Simulation summary

Q: What does DFT-PBE give for MgO<sub>2</sub>Sr (space group Pnma)?
A: The electron band mass is 0.36 m₀.

Task: estimate the revPBE result for GeO<sub>8</sub>Ti<sub>3</sub> (space group Cm) (+1.5% equibiaxial strain in (100)).
Answer: electron band mass 0.85 m₀

Q: What does DFT-PBEsol give for Al<sub>6</sub>As<sub>5</sub>P (space group P3m1)?
A: The electron band mass is 0.32 m₀.

Task: estimate the DFT-r2SCAN result for NASICON-type O<sub>12</sub>P<sub>3</sub>RbSn<sub>2</sub>.
Answer: electron band mass 0.52 m₀